Computed values

We ran HSE06 on r²SCAN geometries on the undissociated screw dislocation in GaAs (No. 216) (Burgers vector b = 1/2⟨110⟩, ξ = ⟨110⟩, lowest-energy core configuration among those tried, dipole supercell, d_core–core = 20 Å) (remark: not checked against measurements; a split core, whose energy depends on the cell; the lowest core is split in two, so its energy depends on the cell) and found that its dislocation line energy (core + elastic) is 0.754 eV/Å.